{"compound": "(111) face of bare copper", "system": "ordered monolayer of the phosphonic acid C4H11O3P (R-PO(OH)2 → RPO3* + H2, R = butyl)", "method": "optB88-vdW on rev-vdW-DF2 geometries", "remark": "not checked against measurements; a small difference, which magnifies errors; at one density or more, includes a rearrangement of the surface; at one density or more, without spin, though the layer may be magnetic", "reaction energy per additional molecule as coverage goes from 4.55 to 5.21 nm⁻² (negative if favourable) [eV]": 1.5}
{"compound": "bare m-HfO₂(001) surface", "system": "ordered monolayer of the thiol C12H23F3S (R-SH → RS* + H*, R = 12,12,12-trifluorododecyl, H* on a surface anion)", "method": "optB88-vdW on rev-vdW-DF2 geometries", "remark": "not checked against measurements; a small difference, which magnifies errors; at one density or more, includes a rearrangement of the surface", "reaction energy per additional molecule as coverage goes from 2.53 to 3.79 nm⁻² (negative if favourable) [eV]": -2.7}
{"compound": "amorphous Al2O3 with 7.2 OH per nm²", "system": "inhibitor layer of trimethoxy(phenyl)silane (bound by SiPh(OMe)3 + H* → SiC8H11O2* + CH4O), 1.11 nm² cell", "method": "rev-vdW-DF2//r2SCAN+rVV10", "remark": "r2SCAN+rVV10 missed its lab check on layers' densities and losses; one patch of a glass that a learned potential made; sensitive to the site; the slab has a lower form", "incremental reaction energy per molecule from 0 to 0.9 molecules per nm² [eV]": -1.08, "incremental reaction energy per molecule from 0.9 to 1.8 molecules per nm² [eV]": -0.87}
{"compound": "(110) face of bare tungsten", "system": "ordered monolayer of the phosphonic acid C12H27O3P (R-PO(OH)2 → RPO3H* + ½ H2, R = dodecyl)", "method": "BEEF-vdW on rev-vdW-DF2 geometries", "remark": "not checked against measurements; a small difference, which magnifies errors", "reaction energy per additional molecule as coverage goes from 3.54 to 4.04 nm⁻² (negative if favourable) [eV]": -2.5, "reaction energy per additional molecule as coverage goes from 4.04 to 4.72 nm⁻² (negative if favourable) [eV]": -3.7}
{"compound": "OH-terminated α-quartz SiO₂(0001) with 9.7 geminal OH groups per nm²", "system": "ordered monolayer of the aminosilane C12H29NSi (O-H* + R-SiMe2(NMe2) → O-SiMe2R* + HNMe2, R = octyl)", "method": "optB88-vdW on rev-vdW-DF2 geometries", "remark": "not checked against measurements; a small difference, which magnifies errors", "reaction energy per additional molecule as coverage goes from 1.95 to 2.44 nm⁻² (negative if favourable) [eV]": -1.3, "reaction energy per additional molecule as coverage goes from 2.44 to 3.25 nm⁻² (negative if favourable) [eV]": -0.2}
{"compound": "(110) face of bare molybdenum", "system": "ordered monolayer of the phosphonic acid C6H7O3P (R-PO(OH)2 → RPO3H* + ½ H2, R = phenyl)", "method": "r2SCAN+rVV10 on rev-vdW-DF2 geometries", "remark": "not checked against measurements; a small difference, which magnifies errors", "reaction energy per additional molecule as coverage goes from 3.58 to 4.09 nm⁻² (negative if favourable) [eV]": -3.8, "reaction energy per additional molecule as coverage goes from 4.09 to 4.77 nm⁻² (negative if favourable) [eV]": -4.5}
{"compound": "(0001) face of bare ruthenium", "system": "ordered monolayer of the phosphonic acid C6H7O3P (R-PO(OH)2 → RPO3H* + ½ H2, R = phenyl)", "method": "optB88-vdW on rev-vdW-DF2 geometries", "remark": "not checked against measurements; a small difference, which magnifies errors", "reaction energy per additional molecule as coverage goes from 3.17 to 3.97 nm⁻² (negative if favourable) [eV]": -3.4, "reaction energy per additional molecule as coverage goes from 3.97 to 4.54 nm⁻² (negative if favourable) [eV]": -2.6}